- Mg-Ru-Ga compound Mg2RuGa in P63/mmc: PBEsol+DMFT theoretical energy band gap 0.00 eV
- NaLiCO3 in P-62m, Cl substituting for O (5-fold site), 1 in 18: PBEsol substitutional energy 3.85 eV
- Hf-Ir-Rh compound Hf6Ir5Rh in P-1, neutral Ir monovacancy (next to 8 Hf, 4 Ir and 2 Rh), periodic cell with 24 atoms: r2SCAN DOS near E_F (about ±0.4 eV) 0.493 states/eV per atom
- titanium vanadium sulfide Ti3VS8 in Immm: HSE06 (remark: doubtful: it includes the strain energy of another functional's geometry) formation energy per atom -1.20 eV/atom
- Zr-Nb-Pt compound ZrNb2Pt in Ama2: r2SCAN DOS near E_F (about ±0.4 eV) 0.727 states/eV per atom
- BeAl2SiN4 in I-42m, Ga-on-Al substitution, sublattice concentration 1/16: r2SCAN substitutional energy 1.97 eV
- Ni-Ag-Al compound NiAgAl3 in R3m, (11-20) slab, 7.1-Å-thick slab: r2SCAN surface formation energy 1.19 J/m^2
- Mg-Sc-Zn-In compound MgScZnIn in F-43m, (1 1 0) slab, 21.6-Å-thick slab: PBEsol (remark: doubtful) DOS near E_F (about ±0.2 eV) 0.397 states/eV per atom
- rhodium nickel phosphide RhNiP in P4/nmm, (1 0 0) slab, 3.5-Å-thick slab: r2SCAN surface formation energy 1.75 J/m^2
- NbNiSn in P63/mmc, Zn substituting for Sn, 1 in 12: r²SCAN+SOC DOS near E_F (about ±0.4 eV) 0.744 states/eV per atom
- Nb4V2CN5 in P3m1, S-on-N substitution (site 4 of 5), sublattice concentration 1/20: r2SCAN lattice parameter a 2.951 Å, c-axis lattice parameter 16.35 Å, average distance from the dopant site to its 7 nearest neighbors 2.354 Å, volumetric strain based on volume per atom 2.107 %
- Fe-Co-Al compound Fe4CoAl2 in R-3m, (0001) slab, 17.3-Å-thick slab: PBEsol total magnetic moment per atom 1.12 μB per atom